First-principles data

thermal ALD of iridium films on Ir(111) from IrCl3, with CH3OH as the second reactant, doses: 10 Pa for 2 s then 100 Pa for 10 s, with 5 s purges / a mean-field microkinetic model on RPBE//rev-vdW-DF2 (worse than guessing on published processes) (remark: this model missed its lab check; unlimited, CVD-like growth from an endless supply of gas) / net Ir growth per cycle (200 °C) 0.38 atoms/nm² / net Ir growth per cycle (300 °C) 20 atoms/nm² / net Ir growth per cycle (400 °C) 960 atoms/nm²